Calculated properties

When V_Ga× (site 2 of 3) in Y2MnNi3Ga4 (P-4m2, #115) (30-atom simulation cell) is calculated with DFT (r2SCAN), the mean radial displacement of the defect's first coordination shell (positive outward) is -0.752 Å and the maximum host-atom displacement is 0.755 Å.

When Y7AuO12 (C2/c) (far pair) is calculated with DFT (r2SCAN) (remark: doubtful: the cells may be in different spin or electronic states, so their differences needn't come from the stated change), the energy change ΔE on forming the pair from isolated defects is 0.008 eV.

When the (100) surface of TaRh (Pmma, #51) (6.8 Å thick film) is calculated with DFT (r2SCAN), the WF is 4.69 eV.

When Fr2MgS2 (Ibam) is calculated with DFT (PBEsol), the electron effective mass m* is 0.23 mₑ.

We ran vdW-DF3-opt1 on the (010) surface of Rh2AgZn3 (Cmmm, #65) (12.7 Å thick film) and found that its WF is 5.03 eV.

We ran DFT (PBEsol) on IrRu3O8 (Immm) and found that its aggregate compressional wave velocity VP is 7.134 km s⁻¹, its transverse elastic wave velocity in the polycrystal is 3.485 km s⁻¹ and its Debye temperature from elastic wave velocities is 535.1 K.

We ran r2SCAN+D3(BJ)-ATM+SOC on HfV2Ga4 (I4/mmm) (remark: doubtful: it includes the strain energy of another functional's geometry) and found that its ΔEf is -0.43 eV atom⁻¹.

When Nb8V2Mo (C2/m, #12) is calculated with HSEsol, the calculated electronic band gap is 0.00 eV.

When the (110) surface of MnPdGa2 (P4/mmm, #123) (5.9 Å thick film) is calculated with DFT (LDA) (remark: doubtful: it includes the strain energy of another functional's geometry), the surface energy per unit area is 1.79 J m⁻².

When a neutral Ir vacancy (10-fold site) in TiIrGe (P-62c) (36-atom cell) is calculated with DFT (PBEsol), the average DOS within approximately ±0.4 eV of the Fermi level is 0.490 states/eV per atom.

We ran GW (G0W0 from PBEsol) on indium(III) bromide (C2/m, #12) and found that its calculated electronic band gap is 4.29 eV.

We ran PBEsol+DMFT on a vanadium-on-Bi substitution in rhombohedral bismuth selenide (substitution level 1/14) and found that its largest lasting magnetic moment of any d shell in the paramagnetic regime is 2.306 Bohr magnetons and its highest instantaneous on-site magnetic moment of the d electrons is 2.604 Bohr magnetons.